DFT results

Compound  Space group  System  Functional  Remark  Result
Ir  Fm-3m  Mo on Ir's site at the top of the slip by 1/6[11-2] on (111)  RPBE on r²SCAN geometries  not checked against measurements  E_seg at the site nearest the fault plane, negative for binding 0.058 eV; segregation energy at the lowest-energy site near the fault (negative = bound) -0.144 eV
silicon carbide  P6₃mc  Se substituting for Si at the (0001) triple Shockley-type stacking fault, (5,3) in Zhdanov notation,, 4H polytype, Zhdanov numbers counted towards the Si face, charge 0  HSE06 on r²SCAN geometries (VASP)  not checked against measurements; a lower structure may be missing  segregation energy at the site closest to the fault plane (relative to the bulk cubic site, negative if bound) 0.030 eV; minimum segregation energy over sites near the fault (with respect to the cubic site in the bulk, negative for attraction) -0.040 eV